Computed values

Formula  Symmetry  Functional  Formation energy from the elements [eV per atom]  measured
RuCuAl3  P3m1, trigonal  r2SCAN meta-GGA  -0.5  -
AlSBr  P213, cubic  r2SCAN meta-GGA  -1.2  -
Ni3Ge2  Cmcm, orthorhombic  r2SCAN meta-GGA  -0.2  -
diamond cubic Si  -  r2SCAN meta-GGA  0.0  -
Hf7Te2S  R-3m, rhombohedral  r2SCAN meta-GGA  -0.6  -
KBaInMoO6  F-43m, cubic  r2SCAN meta-GGA  -2.4  -
alpha-Zn3(PO4)2  -  DFT (PBEsol)  -2.0  Zn3(PO4)2 (phase not stated): formation enthalpy = -2899.5 kJ/mol (298 K)
CuGa6AsS5  P31m  r2SCAN meta-GGA  -0.6  -
Be2SeS  P-4m2, tetragonal  HSE06 hybrid DFT  -1.1  -
CuRhO2  P3m1  r2SCAN+U  -0.7  -
CaZnSiH  P4/nmm, tetragonal  r2SCAN meta-GGA  -0.4  -
CaPbFeNbO6  R3, rhombohedral  r2SCAN+U  -2.5  -
monoclinic HfO2  -  PBE0  -3.7  formation enthalpy = -1144.7 kJ/mol (monoclinic, 298 K)
TaFeAs  F-43m, cubic  r2SCAN meta-GGA  -0.4  -
SrGe2As2  P42mc, tetragonal  r2SCAN meta-GGA  -0.6  -
K8Pd6SiSe12F6  R-3m  HSE06 hybrid DFT  -1.5  -